DFT results

Crystal  Symmetry  Case  Method  Remark  Result
amorphous Al3V (a-Al3V)  -  rapid quench from the liquid, moments initialised ferromagnetically  PBEsol  a learned potential made the glass  approximate relative weight of Al states in the projected DOS at E_F 14 %; approximate relative weight of V states in the projected DOS at E_F 86 %
amorphous Ru36Ta54C10 (a-Ru36Ta54C10)  -  melted and then quenched  r2SCAN on PBEsol geometries  a learned potential made the glass  approximate relative weight of Ru states in the projected DOS at E_F 44 %; approximate relative weight of Ta states in the projected DOS at E_F 55 %; approximate relative weight of C states in the projected DOS at E_F 1 %
vanadium disilicide (VSi2)  No. 180  anti-site disordering, Bragg–Williams order parameter 0.50, with 1 for perfect order and 0 for complete disorder, initialized ferromagnetically  PBEsol  the lattice partly rebuilt itself on relaxing; a cell changed shape, which a film might not allow  rough proportion of the projected density of states (PDOS) at the Fermi energy due to vanadium 86 %; rough proportion of the projected density of states (PDOS) at the Fermi energy due to silicon 14 %
amorphous Ti36Si24N40 (a-Ti36Si24N40)  -  melted and then quenched  r2SCAN on PBEsol geometries  not fully relaxed; a learned potential made the glass  approximate relative weight of Ti states in the projected DOS at E_F 87 %; approximate relative weight of Si states in the projected DOS at E_F 6 %; approximate relative weight of N states in the projected DOS at E_F 7 %
amorphous Ir72Ta18N10  -  melt-quenched  r2SCAN on PBEsol geometries  a learned potential made the glass  approximate relative weight of Ir states in the projected DOS at E_F 89 %; approximate relative weight of Ta states in the projected DOS at E_F 10 %; approximate relative weight of N states in the projected DOS at E_F 2 %
amorphous Ir65Ti35  -  melt-quenched  r2SCAN on PBEsol geometries  a learned potential made the glass  approximate relative weight of Ir states in the projected DOS at E_F 69 %; approximate relative weight of Ti states in the projected DOS at E_F 31 %
amorphous Ta48C12N40  -  melt-quenched  r2SCAN on PBEsol geometries  some light atoms bonded to each other; a learned potential made the glass  approximate relative weight of Ta states in the projected DOS at E_F 87 %; approximate relative weight of C states in the projected DOS at E_F 3 %; approximate relative weight of N states in the projected DOS at E_F 10 %